Computed values

Pu2H3Cl (space group P-3m1) by r2SCAN → ⟨V_Bader⟩(Pu) 21.3 Å3, ⟨V_Bader⟩(H) 7.2 Å3, ⟨V_Bader⟩(Cl) 24.3 Å3
Ga4Cr2O9 (space group P-3c1) by r2SCAN+U shifted to the HSE06 gap → static index of refraction (electronic only) 2.01, high-frequency dielectric constant ε_∞ 4.05, RI at 589 nm 2.05, long-wavelength birefringence 0.019, birefringence (λ = 589 nm) 0.020, Abbe value 39
Nb3Ir2Pt (space group P4/mmm) by r2SCAN → elastic tensor component C11 451 GPa, elastic tensor component C12 142 GPa, elastic tensor component C13 184 GPa, elastic tensor component C33 461 GPa, elastic tensor component C44 140 GPa, elastic tensor component C66 45.7 GPa
La4CoCd (space group F-43m) by r2SCAN → bulk modulus B 46 GPa
AgSO3F (space group P2_1) by r2SCAN → effective mass of holes in the b direction 2.4 mₑ, effective hole mass parallel to a 6.5 mₑ, hole effective mass m_h* normal to the (001) plane 33 mₑ
Sr3Mg6In5 (space group Immm) by r2SCAN → In–In nearest-neighbor distance 2.92 angstrom, shortest Mg–In bond length 2.92 angstrom, shortest Sr–In bond length 3.48 angstrom
Ba2Au2SbAs (space group P-6m2) by r2SCAN+rVV10 → formation enthalpy -1.06 eV atom⁻¹
Zr3CoNiIrAl3 (space group P-6) by r2SCAN (remark: metallic, and in good metals electrons carry most of the heat) → Wiedemann–Franz estimate of κ_e at T = 300 K 19 W/(m·K), Pugh's ductility index (B/G) 2.34, longitudinal speed of sound 5.65 km/s, transverse sound velocity 2.95 km/s, average elastic wave velocity v_m 3.30 km/s, Debye characteristic temperature 387 K, minimum lattice contribution to the thermal conductivity 1.0 W/(m·K)